Calculated properties

We ran r²SCAN+rVV10 on I$_6$SrV (R3) and found that its theoretical band gap is 0.12 eV.
We ran r2SCAN on Cu$_2$Ga$_5$Hf (I4/mmm) and found that its theoretical band gap is 0.00 eV.